First-principles data

When P3Sb [R3, No. 146] is calculated with PBEsol, the formation energy is 0.08 eV per atom.
We ran TASK on O5PRbTi [Pna2_1, No. 33] (at a pressure of 10 GPa) (remark: doubtful) and found that its electron effective mass is 2.23 electron masses.
When CoNi3Pt2Si6 [P4mm, No. 99] is calculated with r2SCAN, the formation energy is -0.43 eV per atom.
When Mn5Ir [Amm2] is calculated with r2SCAN-L, the density of states within about 0.2 eV of the Fermi level is 1.191 states/eV per atom.
When AuIn4La12Pd [P-62m, No. 189] ((0001)-plane biaxial strain: -2.25%) is calculated with PET-OMat-S (machine-learned potential), the energy relative to the unstrained cell is 1.841 meV/atom and the mean in-plane stress, positive in tension is -0.443 GPa.
We ran HSE06+BSE on reidite (ZrSiO4) [I41/a] and found that its binding energy of the lowest direct exciton is 0.786 eV, its energy of the lowest bright exciton is 5.358 eV and its refractive index at 589 nm with excitons is 2.114. In the lab, ZrSiO4 (zircon, I41/amd) shows a refractive index of 1.95 (average value).
When HfNi2Ru4Zn [Amm2, No. 38] ((001)-plane biaxial strain: -0.75%) is calculated with PBEsol, the volume is 13.4 Å³ per atom.
When BaIrO6Rh [P-31m, No. 162] is calculated with HSE06 (remark: doubtful: a missing or small moment may come from starting with too little spin, or none), the largest spin moment on one atom is 0.041 μB.
When Mg3N4W [C2/m, No. 12] is calculated with HSE06, the lattice constant a is 8.917 Å, the lattice constant b is 7.122 Å, the lattice constant c is 6.076 Å, the density is 5.384 g/cm³, the mean distance to the nearest neighbour is 1.955 Å and the β of the conventional cell is 89.96 °.
We ran r2SCAN on CaO6PbSn2 [P4/mmm, No. 123] and found that its lattice constant a is 4.051 Å, its lattice constant c is 8.106 Å, its density is 7.249 g/cm³, its mean distance to the nearest neighbour is 2.185 Å and its shortest distance from Pb to another atom is 2.865 Å.
We ran r2SCAN+rVV10 on C10H10O2S2 [C2/c, No. 15] ((010)-plane biaxial strain: -1.5%) and found that its electron effective mass is 2.39 electron masses.
When AsAt3 [R-3, No. 148] is calculated with r2SCAN+D3(BJ) (remark: without LO-TO splitting), the highest zone-center phonon is 180 cm⁻¹.
When CNSi2V4 [P-3m1, No. 164] is calculated with PBEsol, the bulk modulus is 221 GPa.
We ran HSE06+D3 on BiSbSc2Se6 [Cm, No. 8] ([001], [010] shear strain component = +4.5%) and found that its calculated smallest direct gap is 1.456 eV, its energy relative to the unstrained cell is 5.164 meV/atom and its shear stress is 1.403 GPa.
We ran PBEsol on GeIn4O14Si3 [R-3m, No. 166] and found that its onset of strong absorption (10 per μm) is 3.921 eV, its reflectance at 589 nm is 13.59 %, its refractive index at 589 nm is 2.168, its extinction coefficient at 589 nm is 0.000, its refractive index at 193 nm is 2.162 and its extinction coefficient at 193 nm is 0.683.
We ran LDA on GeAs4STe6 [P-3m1] and found that its calculated band gap is 0.29 eV.